Simulation summary

Nd5NSe4(131) surface [C2/m, no. 12] | GGA-PBEsol | E_surf: 0.79 J m-2
HfHgAl [P2/m] | r2SCAN meta-GGA | magnetic moment per atom: 0.00 μ_B/atom